Computed values

According to r2SCAN+rVV10, Au3ZrTe4 (P-43m) has a bulk modulus K of 33 GPa.